DFT results

Formula	System	Method	Remark	Result
the reaction Ru(acac)3* → Ru(CH3C(O)CC(CH3)O)(acac)2* + H* on Al-terminated RuAl(100) precovered with 14.9 Al per nm²	1.61 nm² cell, acac: acetylacetonate	rev-vdW-DF2	this method missed its lab check on clean surfaces' barriers; the barrier may be far too high, as the path may not begin at the reactant's lowest pose; the layer is metastable; the barrier may be too low, as DFT didn't follow the whole path	activation barrier from the adsorbed reactant 1.77 eV; energy of the transition state relative to the gas-phase reactant -2.12 eV
elementary step H2O* → OH* + H* on C2H5-covered Ru(0001) with 5.9 preadsorbed C2H5 per nm²	1.02 nm² cell	RPBE//rev-vdW-DF2	-	activation barrier from the adsorbed reactant 1.11 eV; reverse activation barrier from the separately adsorbed products 1.01 eV; energy of the transition state relative to the gas-phase reactant 1.12 eV
reaction CH3C* → CH3* + C* on Al/Cu-terminated η2-CuAl(001) (axes b < c < a)	-	rev-vdW-DF2	this method missed its lab check	activation barrier from the adsorbed reactant 1.82 eV
CH2CCH(CH2)O(ads) → CH2CH(O)CCH(ads) + H(ads) on the Ir(100) surface	-	RPBE//rev-vdW-DF2	-	activation barrier from the adsorbed reactant 0.50 eV